Computed values

CdMnTe₂ (Pmmm) by GGA-PBEsol => volume 25.2 Å³/atom
ordered Sn₀.₁Si₀.₄Ge₀.₅ (Cm), +3.6% biaxial (010) strain at constant perpendicular cell length by GGA-PBE => strain energy per atom 28.91 meV atom⁻¹, average in-plane stress (tensile positive) 5.039 GPa
TiMoCu (F4̄3m) by EAM (force field) => lowest zone-center optical phonon frequency (negative if imaginary) 151.8 cm⁻¹
Ga3AlB2N6 (Amm2) by rev-vdW-DF2 => volume 13.4 Å³/atom
KLaSn₂O₆ (Amm2) by SevenNet-0+D3(BJ) (machine-learned potential) => B0 142 GPa
NaAgCl₂ (P4/mmm) by GGA-PBEsol => B0 42 GPa
Ge3Si3N8 (R3), +2.25% biaxial strain in the (0001) plane, other dimensions held by PET-OMat-S (machine-learned potential) => strain energy per atom 17.36 meV atom⁻¹, average in-plane stress (tensile positive) 11.10 GPa
YSc₂AlN₄ (P2/m) by r²SCAN => polycrystalline shear modulus in the Voigt-Reuss-Hill approximation 136.8 GPa, Hill-averaged Young's modulus 334.8 GPa, Hill-averaged Poisson ratio 0.223, longitudinal sound speed in the polycrystalline material 9.062 km s⁻¹, polycrystalline shear wave velocity 5.408 km s⁻¹
ordered Hf₀.₄Ti₀.₆N (I4/mmm), ε_[001] = +3.6%, uniaxial by GGA-PBE => a 3.089 Å, c-axis length 22.66 Å, calculated density 8.766 g/cm³, average nearest-neighbor distance ⟨dNN⟩ 2.153 Å, shortest N–neighbor distance in the first coordination shell 2.093 Å, maximum first-shell bond length around nitrogen 2.457 Å
NaCu₃OS (R3m) by PBE+U+D3 => CBM effective mass 1.54 m0
PtNi₃Cu₂Al₄ (P3m1) by EAM (force field) => elastic constant C44 22.06 GPa
Cd₃HgZn₂Te₆ (P3m1), 4.5 GPa by BLYP => computed min. direct gap 0.604 eV